Calculated properties

According to HSEsol, Li on Mg's site next to a vacancy of Mg in MgO (Fm-3m) (in its lowest form at each charge) (remark: not checked against measurements) has a relaxation volume in charge state 0 of 3.9 Å³.
At the PBE0-D3(BJ)//ωB97X-D3(BJ) level, the gas-phase dissociation MoBr(CO)3 → MoBr(CO)2 + CO (remark: not checked against measurements; a ground state's spin is unsure) shows a bond cleavage energy at 0 K of 2.00 eV.
According to DFT-HSE06, an interstitial hydrogen atom in C-type scandia (remark: a lower state may be missing; the host's gap may be too narrow) has a trap level Et − Ev (+/-) of 3.80 eV and a trap depth Ec − Et (+/-) of 1.91 eV.
According to HSE06 on r2SCAN+rVV10 geometries, Hf0.5Zr0.5O2 in the antipolar Pbca structure with a cation-site Ti doping level of 18.8% (fully relaxed, single Hf13Zr13Ti6O64 SQS) (remark: not checked against measurements) has a highest occupied energy level vs. that of the polar Pca2_1 polymorph, aligned on the anions of -0.08 eV and an anion-aligned conduction band edge, with the polar Pca21 phase's conduction band edge as zero of -0.18 eV.
At the ωB97M-V//PBE0-D3(BJ) level, the gas-phase reaction HfF4 → HfF3 + F (remark: not checked against measurements) shows a BDE at 298 K of 665.3 kJ mol⁻¹, a ΔrG (298 K, 1 bar) of 621 kJ mol⁻¹, a ΔrG (500 K, 1 bar) of 591 kJ mol⁻¹ and a ΔrG (700 K, 1 bar) of 562 kJ mol⁻¹.
According to r2SCAN ΔSCF, the lithium–vacancy complex (Li_Zn–v_O) in wurtzite zinc oxide (No. 186) (charge -1, atom: O with 1 Li at 1.90 Å and 3 Zn at 1.93 to 1.94 Å, 1.9 Å from the defect) (remark: such values missed their lab check) has a ΔEB(O 1s) relative to the perfect crystal of -0.89 eV, an O 1s BE shift due to initial-state effects, relative to the perfect lattice of -1.00 eV and a final-state relaxation contribution to the O 1s BE shift from the perfect-lattice value of 0.11 eV.
According to ωB97M-V//ωB97X-D3(BJ), the bimolecular gas-phase exchange ZrCl4 + Zn(C2H5)2 → Zr(C2H5)Cl3 + Zn(C2H5)Cl has a κ_Eck at 100 °C for the highest-lying TS of 1, a κ_Eck at 200 °C for the highest-lying TS of 1, a κ_Eck at 300 °C for the highest-lying TS of 1 and a κ_Eck at 400 °C for the highest-lying TS of 1.
At the PBE0-D3(BJ)//ωB97X-D3(BJ) level, the gas-phase dissociation Hdmae → NMe2 + CH2CH2OH (parent molecule: 2-dimethylaminoethanol) (remark: not checked against measurements) shows a bond cleavage energy at 0 K of 3.24 eV.
According to DFT-HSE06, interstitial Al in wurtzite AlN (P63mc) (in its lowest form at each charge) (remark: not checked against measurements) has a min eig(Pij), elastic dipole tensor, q = +3, EF − E_VBM = 0 (positive for expansion) of 2.6 eV, a second-largest principal value of the elastic dipole tensor Pij at q = +3 with the Fermi level at the valence band edge (positive sign for expansion) of 4.7 eV and an elastic dipole tensor, max. principal value (q = +3, EF at VBM, > 0 for expansion) of 26.7 eV.
According to PBE0-D3(BJ)//ωB97X-D3(BJ), the gas-phase protolysis Rh(C2H4)2Cp + CH3OH → Rh(C2H4)2(CH3O) + CpH (remark: the same calculation in ωB97M-V missed its lab check on transition metals' reaction enthalpies) has a ΔHr(T = 298 K) of 166.9 kJ mol⁻¹.
At the DFT-r2SCAN level, an O atom (bonded to 2 In, 1 Ga and 1 Zn; to 1 Ga and 2 Zn without the defect; 2.58 Å from the defect) at interstitial H (charge -1; as H on metal; nearest metals Ga at 1.7 Å, Zn at 1.8 Å, Zn at 2.1 Å, Zn at 3.3 Å and Ga at 3.7 Å) in low-density amorphous structure of InGaZnO4 at 5.53 grams per cubic centimetre (remark: not checked against measurements; a learned potential made the glass; usually not the lowest form at this charge; includes a lasting rearrangement of the glass; without the cell's charged background, about 0.2 eV higher per unit of positive charge; with the core hole its sign may differ) shows an initial-state O 1s core-level binding energy shift relative to the O average in the defect-free film of 0.09 eV and an O 1s binding energy shift without final-state effects, relative to the same atom in the absence of the defect of 0.00 eV.
At the DFT (LDA) level, Pca2_1 HfO2:Sn with 6.25% Sn on the cation sublattice and 3.12% uncompensated O vacancies on the O sublattice (stress-free cell, one SQS of composition Hf30Sn2O62, uniform +P to -P reversal, polar ↔ spacer layers) (remark: not checked against measurements) shows an energy of the switched state relative to the initial state, with the dopant sites unchanged of 45.2 meV per formula unit and a half the switched polarization along c of 52.3 μC/cm².
At the LAK on r2SCAN geometries level, an O atom (bonded to 1 In, 1 Ga and 1 Zn; 2.08 Å from the defect) at an O vacancy (charge +2; the missing O was bonded to 1 In, 1 Ga and 1 Zn; nearest metals Ga at 2.3 Å, Zn at 2.4 Å, In at 2.5 Å, Ga at 2.7 Å and Zn at 3.2 Å) in amorphous In-Ga-Zn oxide (In:Ga:Zn = 1:3:6) (remark: such values missed their lab check; a learned potential made the glass) shows a ¹⁷O C_Q of 4.86 MHz.
At the HSE06 on r2SCAN geometries level, an H atom (neighbours Ga at 1.68 Å (which has 3 O), Zn at 2.01 Å (3 O); nearest O at 2.77 and 2.88 Å) at an O vacancy holding one H (charge +1; as H on metal; the missing O was bonded to 1 In, 1 Ga and 2 Zn; nearest metals Ga at 1.8 Å, Zn at 2.0 Å, Zn at 2.4 Å, In at 2.6 Å and Zn at 3.5 Å) in a-InGaZnO (In:Ga:Zn = 2:1:3) (remark: such values missed their lab check, which had only other elements; a learned potential made the glass) shows a ²H quadrupolar coupling constant (C_Q) of 0.053 MHz and an asymmetry parameter of the nuclear quadrupole interaction of 0.15.
According to r2SCAN+rVV10, the reaction C6H15OSi* + H* → C6H16OSi at a full inhibitor layer of butyl(dimethylamino)dimethylsilane (bound by SiMe2(nBu)(NMe2) + H* → SiC6H15* + C2H7N; 2.1 per nm²) on amorphous SiO2 with 4.1×10¹⁴ OH/cm² (lateral cell area: 1.45 nm²) (remark: this method missed its lab check on layers' densities and losses; one patch of a glass that a learned potential made; the slab has a lower form) has a ΔE_rxn (adsorbed products) of 2.03 eV, a reaction energy to the separated products of 2.97 eV and a by-product desorption energy of 0.94 eV.
At the r2SCAN+rVV10 level, a freestanding (-101)-oriented monoclinic HfO2 (P21/c) thin film with a thickness of 8 cation layers (1 O adsorbed as peroxide per 35 Å² cell on each surface) (remark: not checked against measurements) shows a specific surface energy (mean of both faces, relative to the crystal and free O2 at 0 K) of 1.89 J m⁻², a relative energy ΔE taking the bulk m-phase (P21/c) and isolated O2 at 0 K as zero of 510.5 meV per cation, a peroxide formation energy per added O, referenced to the clean slab and O2 (negative = exothermic) of 0.078 eV, an abs(E_vac(top face) − E_vac(bottom face)) of 0.00 eV and a ΔIP vs. bare film (bulk VBM reference, mean of both surfaces) of 1.33 eV.
At the DFT-r2SCAN level, the Al adatom on Al-terminated L12 Al3Zr(110) (ideal surface with the energetically preferred termination) (remark: not checked against measurements) shows a Vineyard pre-exponential factor of the jump rate across [001] of 9.2 THz and an imaginary frequency of the transition state across [001] (absolute value) of 1.8 THz.
At the TASK level, an O monovacancy near the interface of Al2O3-capped, As-terminated In0.5Ga0.5As(001) (2.8 Å into the amorphous Al2O3 from interface 1, the upper As-terminated (001) face of In0.5Ga0.5As against Al2O3, at a site bonded to 3 Al) (remark: one site in one model; shallow levels aren't counted) shows a stable charge state q for EF anywhere in the In0.5Ga0.5As band gap of 0.00 e.
At the binary-encounter-Bethe (BEB) theory on Hartree-Fock orbitals with an ωB97M-V threshold level, gaseous W(CO)2(NH3) (name: amminedicarbonyltungsten) (remark: not checked against measurements; Hartree-Fock's electronic state may differ from DFT's) shows a total ionisation cross section σ_ion for 8 eV electrons of 0.436 Å², a total ionisation cross section σ_ion for 10 eV electrons of 1.65 Å², a total ionisation cross section σ_ion for 12 eV electrons of 2.85 Å², a total ionisation cross section σ_ion for 15 eV electrons of 4.34 Å², a total ionisation cross section σ_ion for 20 eV electrons of 7.02 Å² and a total ionisation cross section σ_ion for 30 eV electrons of 11.2 Å².
At the rev-vdW-DF2 level, an ordered monolayer of the sulfonic acid C12H26O3S (R-SO3H → RSO3* + ½ H2, R = dodecyl) on bare Cu(100) (4.51 molecules per nm², 2 per cell) (remark: not checked against measurements) shows an average reaction energy per adsorbate (uncoated surface and gas as reference, negative = favourable) of -2.31 eV, an area-normalized reaction energy with respect to the uncoated substrate and the vapor (negative values favorable) of -10.4 eV/nm² and a bare-substrate work function of 4.81 eV.
At the harmonic transition-state theory on RPBE//rev-vdW-DF2 level, the dissociation of adsorbed CH2C(C)CHCHC to adsorbed CHCHC and CH2CC on Sc/Si-terminated ScSi(010) (c < a < b setting) shows a log10 of the forward rate constant in s⁻¹ at 200 °C of -0.7, a log10 of the forward rate constant in s⁻¹ at 300 °C of 1.7, a log10 of the forward rate constant in s⁻¹ at 400 °C of 3.5 and a log10 of the reverse reaction rate per site in s⁻¹ at unit coverages and 300 °C of 1.4.
At the CCSD(T)//PBE0-D3(BJ) level, the gas-phase reaction CH3C(O)NCH2 → CH2CO + CH2NH (remark: not checked against measurements) shows a ΔHr(T = 298 K) of 119.1 kJ mol⁻¹.
At the r2SCAN+rVV10//rev-vdW-DF2 level, NO(ads) on Ni(111) (remark: the same calculation in rev-vdW-DF2 missed its lab check on binding energies) shows an adsorption Gibbs free energy ΔG_ads(T, p) at T = 200 °C and p = 10 Pa, harmonic approximation of -1.32 eV, an adsorption Gibbs free energy ΔG_ads(T, p) at T = 300 °C and p = 10 Pa, harmonic approximation of -1.07 eV and an adsorption Gibbs free energy ΔG_ads(T, p) at T = 400 °C and p = 10 Pa, harmonic approximation of -0.82 eV.
According to transition-state theory on optB88-vdW//r2SCAN+rVV10 (no better than guessing on published processes), the initial uptake of tetrakis(dimethylamido)hafnium after the inhibitor chlorotrimethylsilane (100 Pa; a layer with a one-molecule gap in each cell wherever it stays) on clean Ru(0001) vs. amorphous HfO2 with 6.7 OH/nm² (precursor supplied at 10 Pa) (remark: r2SCAN+rVV10 missed its lab check on sticking probabilities; first steps on ideal surfaces, not a film's selectivity; one patch of a glass that a learned potential made; this approach missed its lab check on selectivity; uptake on HfO2 is rough; uptake on Ru(0001) may be too high) has a log10 of the relative uptake rate on Ru(0001) versus HfO2 at 150 °C of 0.0 and a log10 of the relative uptake rate on Ru(0001) versus HfO2 at 250 °C of 0.1.